Within ωB97M-V//ωB97X-D3(BJ), gaseous RhCl(PF3) (remark: the singlet is spin-contaminated, so the true gap may be twice this) is found to have a singlet–triplet gap (E$_{S}$ − E$_{T}$) of 23.7 kJ mol⁻¹.
Within PW6B95-D3(BJ)//ωB97X-D3(BJ), gaseous MoHI3 (remark: the singlet is spin-contaminated, so the true gap may be twice this) is found to have a singlet–triplet gap (E$_{S}$ − E$_{T}$) of 33.8 kJ mol⁻¹.
gaseous IrCl3 was studied in PBE0-D3(BJ), where its singlet energy relative to the triplet equals 20.7 kJ mol⁻¹.
Within r2SCAN-D4//ωB97X-D3(BJ), gaseous IrF5 (remark: the singlet is spin-contaminated, so the true gap may be twice this; a ground state's spin is unsure; strong spin-orbit coupling is left out) is found to have a singlet–triplet gap (E$_{S}$ − E$_{T}$) of 27.1 kJ mol⁻¹.